Computed values

Q: What does r2SCAN meta-GGA give for a Si$_{3}$As$_{4}$O$_{12}$(001) slab in P1?
A: The specific surface energy is 0.29 J m⁻².

Q: What does r2SCAN meta-GGA give for the (111) surface of LiNbGa2 in P4/mmm?
A: The specific surface energy is 1.52 J m⁻².

Task: estimate the r2SCAN meta-GGA result for a Be$_{2}$GaO$_{5}$B(130) slab in Imma (remark: may be polar).
Answer: specific surface energy 1.23 J m⁻²

Q: What does DFT (PBEsol) give for the (213) surface of Pd2AgHg in I4/mmm?
A: The specific surface energy is 1.37 J m⁻².

Q: What does r2SCAN+rVV10 give for the (2-1-11) surface of SrBi2O6 in P-31m?
A: The specific surface energy is 0.97 J m⁻².

Q: What does r2SCAN+rVV10 give for the (221) surface of NF3 in P213?
A: The specific surface energy is 0.07 J m⁻².

Q: What does r2SCAN meta-GGA give for a LiNbO3-type zinc metastannate(11$\bar{2}$3) slab in R3c (remark: may be polar)?
A: The specific surface energy is 1.73 J m⁻².

Q: What does r2SCAN+U give for a Ta$_{7}$Cu$_{3}$O$_{19}$(010) slab in P$\bar{1}$?
A: The specific surface energy is 1.22 J m⁻².

Q: What does r2SCAN meta-GGA give for the (112) surface of Li2MoSiN4 in I-4?
A: The specific surface energy is 1.53 J m⁻².

Q: What does r2SCAN meta-GGA give for a MoBi$_{2}$O$_{6}$(110) slab in Aea2?
A: The specific surface energy is 0.57 J m⁻².

Task: estimate the r2SCAN meta-GGA result for the (11-20) surface of SrNiH3 in P63/mmc (no spin).
Answer: specific surface energy 0.82 J m⁻²

Q: What does r2SCAN+rVV10 give for a silver cyanate(100) slab in P2$_{1}$/m?
A: The specific surface energy is 0.25 J m⁻².

Task: estimate the r2SCAN+rVV10 result for a NbSr$_{3}$O$_{5}$(001) slab in P4/mmm.
Answer: specific surface energy 0.85 J m⁻²

Q: What does DFT (PBEsol) give for a Be$_{5}$Ba(21$\bar{3}$0) slab in P6/mmm?
A: The specific surface energy is 0.38 J m⁻².

Q: What does DFT (PBEsol) give for a Sc$_{2}$YP$_{2}$S(130) slab in Immm?
A: The specific surface energy is 0.81 J m⁻².

Task: estimate the r2SCAN meta-GGA result for a h-barium titanate(10$\bar{1}$2) slab.
Answer: specific surface energy 1.23 J m⁻²

Q: What does r2SCAN+rVV10 give for a Be$_{4}$TeSe$_{3}$(110) slab in I$\bar{4}$2m?
A: The specific surface energy is 0.65 J m⁻².

Q: What does r2SCAN meta-GGA give for the (221) surface of TiTc2Si in Fm-3m?
A: The specific surface energy is 2.52 J m⁻².

Q: What does r2SCAN meta-GGA give for the (101) surface of Sm4TaN5 in C2/m?
A: The specific surface energy is 1.09 J m⁻².

Task: estimate the r2SCAN meta-GGA result for a Ti$_{2}$Cs$_{6}$O$_{7}$(011) slab in P2$_{1}$/c.
Answer: specific surface energy 0.31 J m⁻²

Q: What does r2SCAN meta-GGA give for the (110) surface of MgZrOsSn in F-43m?
A: The specific surface energy is 1.58 J m⁻².

Q: What does r2SCAN meta-GGA give for a Be$_{2}$Ge$_{5}$N$_{8}$(010) slab in Pmn2$_{1}$?
A: The specific surface energy is 1.20 J m⁻².

Q: What does r2SCAN+rVV10 give for the (110) surface of Ag2In2Te3S in C2?
A: The specific surface energy is 0.40 J m⁻².

Task: estimate the r2SCAN meta-GGA result for a Be$_{2}$Si$_{2}$As$_{3}$P(11$\bar{1}$) slab in C2.
Answer: specific surface energy 1.04 J m⁻²

Task: estimate the r2SCAN meta-GGA result for a Sc$_{4}$Ca$_{2}$SiSe$_{5}$(101) slab in P2/m.
Answer: specific surface energy 0.60 J m⁻²

Task: estimate the r2SCAN meta-GGA result for a Ga$_{2}$CuMn$_{4}$(107) slab in I4/mmm.
Answer: specific surface energy 1.37 J m⁻²

Q: What does r2SCAN meta-GGA give for a RbSb$_{2}$O$_{8}$P(100) slab in C2/c?
A: The specific surface energy is 0.65 J m⁻².

Q: What does r2SCAN+rVV10 give for a CdMg$_{2}$Te$_{3}$(100) slab in Imm2?
A: The specific surface energy is 0.44 J m⁻².

Task: estimate the r2SCAN meta-GGA result for a ZrBe$_{2}$GeN$_{4}$(001) slab in I$\bar{4}$2m.
Answer: specific surface energy 1.73 J m⁻²

Q: What does r2SCAN meta-GGA give for a scandium tantalate(101) slab in I$\bar{4}$m2?
A: The specific surface energy is 1.00 J m⁻².

Q: What does r2SCAN meta-GGA give for an In$_{3}$AuPd$_{2}$Ti$_{3}$Li$_{2}$(110) slab in I$\bar{4}$m2 (remark: may be polar)?
A: The specific surface energy is 1.63 J m⁻².

Task: estimate the r2SCAN+rVV10 result for the (10-17) surface of K4Sn2Sb2BrCl in R3m (remark: may be polar).
Answer: specific surface energy 0.44 J m⁻²